Simulation summary

| Crystal | Space group | Case | Method | Remark | Result |
|---|---|---|---|---|---|
| IrAu | Pm-3m | - | LDA | - | energy of formation 0.6 eV per atom |
| rhombohedral Li$_2$NbBiO$_6$ | R$\bar{3}$, rhombohedral | +2.4% (0001) biaxial strain | PBEsol | - | lattice constant a 5.336 Å; lattice constant c 13.99 Å; density 5.949 g/cm³; mean distance to the nearest neighbour 2.001 Å; shortest distance from Li to its first shell of neighbours 1.994 Å; longest distance from Li to its first shell of neighbours 1.994 Å |
| trigonal GaY$_3$N$_4$ | P3m1, trigonal | - | PBEsol | doubtful | static permittivity 15 |
| monoclinic In$_5$AlP$_6$ | Cm, monoclinic | under uniaxial strain of -3% in the [001] direction | PBE+D3 | - | hole mass (harmonic mean over directions) 0.182 m_e |
| monoclinic Ba$_3$Cu$_2$As$_4$ | C2/m, monoclinic | - | PET-OMat-S (machine-learned potential) | - | lowest optical phonon at the zone centre (negative if imaginary) 61.89 cm⁻¹ |
| hexagonal AuCoIn | P6$_3$/mmc, hexagonal | - | PBEsol | - | net moment 0.2 μB per atom |
| trigonal ordered AlP$_{0.5}$As$_{0.5}$ | P3m1, trigonal | under uniaxial strain of +1% in the [0001] direction | r2SCAN+D3(BJ) | - | hole mass (harmonic mean over directions) 0.389 m_e |
| tetragonal ordered In$_{0.75}$Ga$_{0.25}$Se | I$\bar{4}$2m, tetragonal | - | PBE | doubtful: it includes the strain energy of another functional's geometry | energy of formation -0.5 eV per atom |
| LaFeGa3 | P63/mmc | - | PBE | - | net moment 0.4 μB per atom |
| tetragonal Sr$_2$BiAsO$_6$ | I4/m, tetragonal | -1.5% (001) biaxial strain | HSE06@PBE | - | calculated band gap 2.8 eV |
| trigonal ordered Cd$_{0.125}$Zn$_{0.875}$S | P3m1, trigonal | shear strain of +5.4% between the [0001] and [1$\bar{1}$00] directions | HSE06@PBE | - | calculated smallest direct gap 2.549 eV |
| orthorhombic TaWN$_2$ | Imm2, orthorhombic | - | PBEsol | - | energy of formation -0.8 eV per atom |